Simulation summary

| Compound | Symmetry | System | Theory | Remark | Result |
|---|---|---|---|---|---|
| tetragonal RbMnCl$_{2}$Br | I4/mcm, no. 140 | neutral vacant bromine site, 30 atoms/cell | DFT (PBEsol) | - | average outward displacement of the defect's nearest neighbors 0.223 Å; largest host-atom relaxation distance 0.279 Å |
| cubic Mg$_{3}$CuO$_{4}$ | Pm$\bar{3}$m, no. 221 | - | RPA@r2SCAN | - | formation energy referenced to the Fm$\bar{3}$m phases of MgO and CuO 2.315 meV per atom |
| tetragonal Hf$_{2}$VPd$_{9}$ | P4/mmm, no. 123 | neutral vanadium on the palladium site (site 1 of 4), 24 atoms/cell | DFT (PBEsol) | - | average outward displacement of the defect's nearest neighbors -0.018 Å; largest host-atom relaxation distance 0.039 Å |
| hexagonal Zr$_{5}$Ga$_{3}$O | P6$_{3}$/mcm, no. 193 | hafnium replacing zirconium (17-fold site), 1 out of 20 | r2SCAN+SOC | doubtful: it includes the strain energy of another functional's geometry | substitution energy E$_{sub}$ 0.3 eV |
| rhombohedral SrIn$_{2}$SnO$_{6}$ | R3, no. 146 | gallium replacing tin, 1 out of 4 | M05-2X | doubtful | calculated maximum gap around the Fermi energy 3.287 eV |
| monoclinic Fe$_{2}$Pd$_{8}$Al | C2/m, no. 12 | (100) slab, d$_{slab}$ = 6.6 Å | HSE06 hybrid DFT | - | calculated energy band gap 0.0 eV |
| tetragonal MgAg$_{2}$SiS$_{4}$ | I$\bar{4}$2m, no. 121 | neutral magnesium on the silicon site, 32 atoms/cell | PBEsol+D3(BJ) | doubtful: the moment doesn't fit the electron count, so bands are partly filled on this k-mesh | calculated maximum gap around the Fermi energy 1.363 eV; calculated gap between the highest occupied and lowest unoccupied levels 0.000 eV |
| cubic zirconium dodecaboride | Fm$\bar{3}$m, no. 225 | (001) slab, d$_{slab}$ = 11.0 Å | sX-LDA | doubtful: it includes the strain energy of another functional's geometry | surface energy 4.3 J/m² |
| orthorhombic K$_{2}$CuNbSe$_{4}$ | Fddd, no. 70 | (100) slab, d$_{slab}$ = 7.1 Å | rev-vdW-DF2 | doubtful: it includes the strain energy of another functional's geometry | surface energy 1.0 J/m² |
| tetragonal YCu$_{6}$Ge$_{2}$ | P4/mmm, no. 123 | - | SOGGA11 | - | electronic DOS in a window of about ±0.4 eV centered on the Fermi energy 0.330 states/eV per atom |
| hexagonal Na$_{2}$TaVSe$_{4}$ | P$\bar{6}$m2, no. 187 | (11$\bar{2}$0) slab, d$_{slab}$ = 6.9 Å | DFT (PBEsol) | - | surface energy 0.9 J/m² |
| Hf3FePt12 | P4/mmm | - | PBEsol+DMFT | - | largest local d moment surviving at long times in the paramagnet 3.130 Bohr magnetons; instantaneous d-shell moment (maximum over sites) 3.229 Bohr magnetons |
| Rh4NiZnIn2 | P4/mmm | Ag substituting for Zn, 1 in 4 | DFT (PBEsol) | - | electronic DOS in a window of about ±0.4 eV centered on the Fermi energy 0.774 states/eV per atom; spin polarization near the Fermi level -33.40 %; total magnetization of the cell 7.708 Bohr magnetons; largest local magnetic moment (spin contribution) 0.902 Bohr magnetons |
| trigonal NbW$_{2}$MoTe$_{8}$ | P3m1, no. 156 | neutral niobium on the tellurium site (site 4 of 8), 36 atoms/cell | OFR2 | - | electronic DOS in a window of about ±0.4 eV centered on the Fermi energy 0.343 states/eV per atom |
| orthorhombic WIr$_{2}$Al$_{8}$ | Immm, no. 71 | (001) slab, d$_{slab}$ = 11.0 Å | HSEsol+SOC | doubtful: it includes the strain energy of another functional's geometry | surface energy 2.2 J/m² |
| NbZnGa | P4/nmm | (100) surface, 9.2 Å film | DFT (PBEsol) | - | work function φ 4.4 eV |
| cubic TiNb$_{2}$Mo | Fm$\bar{3}$m, no. 225 | tungsten replacing niobium, 1 out of 32 | r2SCAN meta-GGA | - | unit-cell edge length a 6.462 Å; avg. dopant–NN distance (8 neighbors) 2.758 Å; relative change in volume per atom -0.232 % |
| trigonal Sr$_{3}$Ti$_{2}$AlO$_{9}$ | P$\bar{3}$m1, no. 164 | hafnium replacing titanium, 1 out of 6 | optPBE-vdW | - | electronic DOS in a window of about ±0.4 eV centered on the Fermi energy 0.392 states/eV per atom |
| Tl$_{2}$HSBr | - | thin (100)-oriented layer, ≈12-Å-thick layer with the outermost Tl substituted by K, indices in the ordered crystal's lattice basis | HSE06 hybrid DFT | - | calculated minimum direct band gap 2.920 eV |
| rhombohedral Pd$_{3}$Se$_{2}$ | R32, no. 155 | (0001) slab, d$_{slab}$ = 10.4 Å | r2SCAN meta-GGA | doubtful: it includes the strain energy of another functional's geometry | surface energy 1.0 J/m² |
| cubic Cs$_{2}$MoBr$_{6}$ | Fm$\bar{3}$m, no. 225 | tellurium replacing bromine, 1 out of 24 | r2SCAN meta-GGA | - | unit-cell edge length a 10.86 Å; ⟨d$_{NN}$⟩ at the dopant site 2.509 Å; relative change in volume per atom 1.338 % |
| trigonal Cu$_{2}$Al$_{3}$ | P$\bar{3}$m1, no. 164 | iron replacing aluminum (11-fold site), 1 out of 18 | r2SCAN meta-GGA | - | unit-cell edge length a 4.111 Å; c 4.931 Å; avg. dopant–NN distance (11 neighbors) 2.656 Å; relative change in volume per atom -0.661 % |
| trigonal Ca$_{3}$Pd$_{2}$In$_{3}$Ge | P31m, no. 157 | neutral vacant indium site, 27 atoms/cell | HSE06 hybrid DFT | - | electronic DOS in a window of about ±0.4 eV centered on the Fermi energy 0.350 states/eV per atom |
| orthorhombic ZrIr | Cmcm, no. 63 | - | HISS | - | calculated energy band gap 0.0 eV |
| tetragonal Ti$_{4}$NiPt | P4/mmm, no. 123 | - | BEEF-vdW | - | calculated energy band gap 0.0 eV |
| monoclinic Ga$_{3}$Al$_{2}$N$_{4}$P | Cm, no. 8 | mercury replacing aluminum (site 1 of 2), 1 out of 6 | r2SCAN meta-GGA | - | calculated gap between the highest occupied and lowest unoccupied levels 0.000 eV; calculated maximum gap around the Fermi energy 0.220 eV |
| HfTaNb$_{2}$S$_{8}$ | - | selenium replacing sulfur (next to 2 Nb and 1 Ta) in a sheet, 1 out of 24 | r2SCAN meta-GGA | - | unit-cell edge length a 3.456 Å; lattice parameter b 11.97 Å; thickness between the outermost atoms 3.315 Å; avg. dopant–NN distance (3 neighbors) 2.604 Å; areal strain based on area per atom 0.296 % |
| trigonal Hf$_{2}$NiCu$_{3}$Ga$_{2}$ | P3m1, no. 156 | neutral vacant gallium site (next to 6 Cu), relative to the pure elements, supercell of 32 atoms | r2SCAN meta-GGA | - | defect formation enthalpy ΔH$_{f}$ 2.5 eV |
| In5Ga2As7 | P1 | - | HSE06 hybrid DFT | - | calculated maximum gap around the Fermi energy 0.540 eV; calculated gap between the highest occupied and lowest unoccupied levels 0.540 eV |
| triclinic MgHg$_{2}$Se$_{2}$S | P1, no. 1 | - | DFT (PBEsol) | - | transverse elastic wave velocity in the polycrystal 1.506 km s⁻¹; Debye temperature (elastic) 169.3 K |
| orthorhombic BaSr$_{2}$Pd$_{2}$ | Cmc2$_{1}$, no. 36 | (100) slab, d$_{slab}$ = 4.5 Å | HSE06 hybrid DFT | doubtful: it includes the strain energy of another functional's geometry | surface energy 0.5 J/m² |
| orthorhombic Y$_{2}$Se$_{2}$Te | Immm, no. 71 | iodine replacing tellurium, 1 out of 7 | SevenNet-0+D3(BJ) (machine-learned potential) | - | substitution energy E$_{sub}$ -0.6 eV |